According to r2SCAN, monoclinic intermetallic Ca3MgZn3 [P21/m, monoclinic] has a plasma frequency ω_p of 3.48 eV, a root-mean-square Fermi velocity of 4.30 ×10⁵ m/s, an interconnect figure of merit ρλ of 18.7 ×10⁻¹⁶ Ω m², a ħω_p,min of 2.87 eV, a maximum plasma energy ħω_p of 4.29 eV and a resistivity scaling figure of merit ρλ for the best axis of 13.0 ×10⁻¹⁶ Ω m².
At the r2SCAN level, tetragonal intermetallic EuLuPd2 [P4/mmm, tetragonal] shows a ⟨V_Bader⟩(Eu) of 20.2 Å^3, a ⟨V_Bader⟩(Lu) of 14.5 Å^3 and a ⟨V_Bader⟩(Pd) of 26.1 Å^3.
At the r2SCAN level, orthorhombic MgP4O11 [Cmce, orthorhombic] shows a formation enthalpy of -2.40 eV per atom.
At the r2SCAN+rVV10 level, orthorhombic cesium zinc aluminum arsenide CsZnAlAs2 [Cmme, orthorhombic] shows a VB1–VB2 splitting of 0.36 eV.